- Al(N(CH3)2) adsorbed on Al/Rh-terminated RhAl(110) precovered with 4.0 Cl per nm², surface cell area 1.01 nm²: r²SCAN+rVV10//rev-vdW-DF2 (remark: the same calculation in rev-vdW-DF2 missed its lab check on clean surfaces) formation energy (against Al(s), CH4(g), NH3(g) and H2(g)) 0.23 eV, change in adsorption energy from the clean surface (positive if weaker) 0.16 eV
- hydrogen atom on ruthenium (0001) at a MeCp precoverage of 2.5 per nm², surface cell area 1.59 nm²: r²SCAN+rVV10//rev-vdW-DF2 (remark: the same calculation in rev-vdW-DF2 missed its lab check on clean surfaces) formation energy (against H2(g)) -0.70 eV
- interstitial hydrogen near the interface between amorphous Al2O3 and monolayer MoS2, 0.1 Å into the monolayer MoS2 from interface 2, bonded to 1 O at charge +1, bonded to 1 Al at charge -1, Fermi level at the VBM of monolayer MoS2, against H2 molecules: HISS (remark: one site in one model; includes a wider rearrangement of the stack; its depth differs with its charge; not checked against measurements) formation energy (charge +1) -3.94 eV
- CH2CHCHCH on the mixed hafnium/nitrogen-terminated HfN (100) surface: r²SCAN+rVV10//rev-vdW-DF2 (remark: the same calculation in rev-vdW-DF2 missed its lab check) formation energy (against CH4(g) and H2(g)) 3.60 eV
- a-In-Mg-O (In:Mg = 5:1) containing an H_i defect, site average, EF at the conduction-band edge, referenced to ½H2: HSE (remark: a learned potential made the glass; not checked against measurements; some of its traps are shallow in r2SCAN, and may ionise in a larger cell) formation energy (charge -1) 1.00 eV
- CH2NH2 on the mixed silicon/titanium-terminated Ti5Si3 (0001) surface: optB88-vdW//rev-vdW-DF2 (remark: the same calculation in rev-vdW-DF2 missed its lab check; the program warned about an electronic state) formation energy (against CH4(g), NH3(g) and H2(g)) -0.78 eV
- amorphous Ga2O3 containing an O_i defect, where, in charge state 0, a peroxide bond joins an O with 1.95 and 1.97 Å bonds to Ga and an O with 1.91 and 2.03 Å bonds to Ga, EF at the conduction band bottom, referenced to half the energy of O2: HSE06 (relaxed in HSE06) (remark: a learned potential made the glass; not checked against measurements, and a related check on crystals missed; one site in one model; includes a lasting rearrangement of the glass) formation energy (charge -2) -2.40 eV
- O interstitial in amorphous InGaZnO4 (cooling rate 270 K/ps), at a site where it rests at charge 0 as a peroxide ion, with O bonded to In at 2.15 Å, In at 2.21 Å, Zn at 2.36 Å, and O bonded to Zn at 1.99 Å, Zn at 2.12 Å, Fermi level at the conduction band minimum, against ½O2: HSE06 (relaxed in HSE06) (remark: a learned potential made the glass; not checked against measurements, and a related check on crystals missed; one site in one model; a lower form of another sort isn't counted) formation energy (charge -1) 0.27 eV
- atomic aluminum adsorbed on rhodium (111) with aluminum preadsorbed at 11.9 atoms/nm², surface cell area 1.01 nm²: optB88-vdW//rev-vdW-DF2 (remark: the same calculation in rev-vdW-DF2 missed its lab check on clean surfaces; the surface itself rearranges; the layer rearranges into a higher form than its reference, and a lower one may exist; the search may have missed a lower arrangement of the layer) formation energy (against Al(s)) -0.56 eV, change in adsorption energy from the clean surface (positive if weaker) 0.62 eV
- Ga vacancy near the HfO2/GaAs(110) interface, 7.1 Å into the GaAs from interface 2, the lower (110) face of GaAs against HfO2, at a site bonded to 4 As, Fermi level at the VBM of GaAs, against α-Ga: r²SCAN (remark: one site in one model; not checked against measurements) formation energy (charge -1) 3.77 eV, formation energy (charge -2) 3.93 eV, formation energy (charge -3) 4.43 eV
- O vacancy near the interface of HfO2/SiO2 on the (110) surface of Si, 0.8 Å into the amorphous SiO2 from interface 1, the upper (110) face of Si against SiO2, at a site bonded to 2 Si, Fermi level at the VBM of Si, against O2 molecules: r²SCAN (remark: one site in one model; not checked against measurements) formation energy (charge +2) 5.33 eV, formation energy (charge +1) 5.12 eV, formation energy (charge 0) 5.07 eV
- an O vacancy near the interface of SiO2 on the polar faces of Al0.25Ga0.75N, 2.7 Å into the amorphous SiO2 from interface 2, the N face, (000-1), of Al0.25Ga0.75N against SiO2, at a site bonded to 2 Si, Fermi level at the VBM of Al0.25Ga0.75N, against O2 molecules: r²SCAN (remark: one site in one model; not checked against measurements) formation energy (charge 0) 5.88 eV
- As-site vacancy near the interface of Al2O3 atop As-terminated GaAs(001), 0.7 Å into the GaAs from interface 1, the upper As-terminated (001) face of GaAs against Al2O3, at a site bonded to 2 Al + 2 Ga, Fermi level at the VBM of GaAs, against grey As: HSE (remark: one site in one model; the carrier is trapped on other atoms nearby; not checked against measurements) formation energy (charge -2) 4.90 eV
- SiH2CH3 on Mo3Si(110) with Si termination and an Mo precoverage of 17.7 per nm², surface cell area 1.35 nm²: optB88-vdW//rev-vdW-DF2 (remark: the same calculation in rev-vdW-DF2 missed its lab check on clean surfaces; an adsorbed state may be short-lived) formation energy (against CH4(g), SiH4(g) and H2(g)) -1.66 eV, change in adsorption energy from the clean surface (positive if weaker) -0.76 eV
- adsorbed Ir atom on the Si-terminated (011) surface of IrSi (cell axes b < a < c) carrying 16.5 preadsorbed Si per nm², surface cell area 1.57 nm²: r²SCAN+rVV10//rev-vdW-DF2 (remark: the same calculation in rev-vdW-DF2 missed its lab check on clean surfaces; the surface itself rearranges) formation energy (against Ir(s)) -1.10 eV, change in adsorption energy from the clean surface (positive if weaker) -2.43 eV
- Ta adatom on Si-precovered (15.7 per nm²), Si-terminated TaSi2(10-12), surface cell area 1.53 nm²: RPBE//rev-vdW-DF2 (remark: the same calculation in rev-vdW-DF2 missed its lab check on clean surfaces; the surface itself rearranges; the layer rearranges into a lower form than its reference; an adsorbed state may be short-lived; the layer is metastable) formation energy (against Ta(s)) 0.04 eV, change in adsorption energy from the clean surface (positive if weaker) -0.70 eV